At the r2SCAN level, orthorhombic GaSr₂ (space group Pnma) shows a maximum magnetic moment on an individual atom of 0.11 μ_B, a magnetization of 0.00 T, an absolute spin polarisation at the Fermi level of 0.00 % and a min(E_non-FM) − EFM of -10 meV per magnetic atom.
At the r2SCAN+U+rVV10 level, BC9N2 (space group Cm) shows a magnetic moment per atom of 0.0 μB/atom.
At the r2SCAN level, orthorhombic AlCoTa (space group Imma) shows a rigidity modulus of 121 GPa and an elastic modulus (E) of 300 GPa.
At the r2SCANh level, monoclinic Nb₈B₈O₃₁S (space group Cm) shows a cell volume per atom of 9 A^3/atom.
According to derived from HSE06, and from the study of self-trapping (r2SCAN+rVV10, with the carrier's self-interaction removed), triclinic NbTa₅Cs₆BrF₃₅ (space group P1) has a calculated Eg − STH level depth of 1.36 eV.
At the r2SCAN+rVV10 level, monoclinic Ag₄Ba₂Se₅ (space group C2/m) shows an E_form of -1.0 eV per atom.
At the HSE06 with spin-orbit coupling where it matters, averaged at 300 K, over all directions level, monoclinic MgPH (space group P2₁/m) shows a HSE06 mean hole effective mass mh* of 0.84 mₑ.
According to r2SCAN+rVV10, HfTe (space group P-3m1) (no spin) has a cell volume per atom of 28 A^3/atom.
At the r2SCAN level, cubic SrSc₂O₄ (strontium scandate) (space group Fd3̄m) shows a rigidity modulus of 40 GPa and an elastic modulus (E) of 110 GPa.
According to HSE06, monoclinic LaYO₃ (lanthanum yttrium oxide) (space group Cm) has a cell volume per atom of 15 A^3/atom.
At the r2SCAN level, copper dissolved at low concentration in hexagonal Re₂B₃ (space group P6₃/mmc) shows an enthalpy of dissolution per Cu atom of 3.14 eV, a copper solution energy E_sol at saturation of 3.14 eV, a volume change per Cu solute atom of -0.9 Å3 and a change in heat of solution ΔH_sol on going from the elemental reference to saturation of 0.00 eV.
At the r2SCAN+rVV10 level, the orthorhombic VCuK₂Te₄(013) surface (space group Fddd) shows a surface energy σ of 0.2 J m⁻².
At the HSE06 level, cubic ordered ZnTe₀.₇₅Se₀.₂₅ (space group P4̄3m) shows a calculated band gap of 2.1 eV.
At the r2SCAN level, cubic In₂Pd₆B (space group Fm3̄m) shows a compression modulus of 162 GPa.
At the r2SCAN level, Fe4GaB4 (space group P-4m2) shows a crystal density of 7.11 g/cc, an energy relative to competing phases of 48 meV/atom, a cohesive energy per atom of 5.33 eV per atom and a Fermi-level density of states of 0.35 per eV per atom.
According to r2SCAN+rVV10, triclinic Mo₃Li₂Se₃S (space group P1) has a cell volume per atom of 18 A^3/atom.